DFT results

We ran r2SCAN on Sc5Sn3S (P6_3/mcm) and found that its N(EF) with SOC is 0.55 per eV per atom.

When Sc5CoAu2 (Pbam) is calculated with r2SCAN, the N(EF) with SOC is 0.63 per eV per atom.

When La2Ir3Ge (R-3m) is calculated with r2SCAN, the N(EF) with SOC is 0.64 per eV per atom.

When SrIr2In9 (P6/mmm) is calculated with r2SCAN, the N(EF) with SOC is 0.18 per eV per atom.

We ran r2SCAN on La10Sn3Te3 (P-62m) and found that its N(EF) with SOC is 0.69 per eV per atom.

When HfTaSe (P4/nmm) is calculated with r²SCAN+rVV10, the N(EF) with SOC is 0.62 per eV per atom.

We ran r²SCAN+rVV10 on La5Sb2 (C2/c) and found that its N(EF) with SOC is 0.73 per eV per atom.

When CaAuBi2 (P4/nmm) is calculated with r²SCAN+rVV10, the N(EF) with SOC is 0.39 per eV per atom.

We ran r2SCAN on MgMnPt4Ga2 (C2/m) and found that its N(EF) with SOC is 0.30 per eV per atom.

When PtCu3 (Pm-3m) is calculated with r2SCAN, the N(EF) with SOC is 0.45 per eV per atom and the cohesive energy with SOC is 4.35 eV per atom.

We ran r2SCAN on ZrTaC (C2/m) and found that its N(EF) with SOC is 0.46 per eV per atom and its cohesive energy with SOC is 7.57 eV per atom.

We ran r2SCAN on Ta2NiGe (P-1) and found that its N(EF) with SOC is 0.68 per eV per atom.

We ran r²SCAN+rVV10 on Fr3Cu2Cl6 (I4/mmm) and found that its N(EF) with SOC is 0.13 per eV per atom.

When Y8PtGe3Te4 (R-3m) is calculated with r²SCAN+rVV10, the N(EF) with SOC is 0.23 per eV per atom.

When VW8Mo4 (R-3m) is calculated with r2SCAN, the N(EF) with SOC is 0.38 per eV per atom.

We ran r2SCAN on Sc5As2Te2 (Cmce) and found that its N(EF) with SOC is 0.48 per eV per atom.

When Ca2ScPt2 (C2/c) is calculated with r2SCAN, the N(EF) with SOC is 0.54 per eV per atom and the cohesive energy with SOC is 4.63 eV per atom.

We ran r2SCAN on LaAlSn (P3m1) and found that its N(EF) with SOC is 0.09 per eV per atom.

When Cs2Mg3SnAs4 (Cm) is calculated with r²SCAN+rVV10, the N(EF) with SOC is 0.006 per eV per atom.

We ran r2SCAN on ThAg2 (P6/mmm) and found that its N(EF) with SOC is 0.46 per eV per atom.

We ran r²SCAN+rVV10 on Cu2SbTe2 (P63/mmc) and found that its N(EF) with SOC is 0.44 per eV per atom.

We ran r2SCAN on PdPtCu2 (P4/mmm) and found that its N(EF) with SOC is 0.77 per eV per atom.

When Th2RuB10 (Pbam) is calculated with r2SCAN, the N(EF) with SOC is 0.19 per eV per atom.

We ran r2SCAN on Ag5Au2Ga2 (C2/m) and found that its N(EF) with SOC is 0.29 per eV per atom.